{"formula": "SnCd3S2Te2", "sg": "P4/mmm", "xc": "r²SCAN", "unit-cell parameter a [Å]": 4.135, "c lattice constant [Å]": 11.92, "density [g cm⁻³]": 6.316, "⟨dNN⟩ [Å]": 2.855, "shortest center-to-vertex distance in the Cd coordination polyhedron [Å]": 2.776, "largest Cd–ligand distance in the first coordination shell [Å]": 3.183}
{"formula": "white tin (Sn)", "case": "-1.6% uniaxial deformation along [110]", "xc": "GGA-PBE", "⟨ε⊥⟩ [%]": 0.485}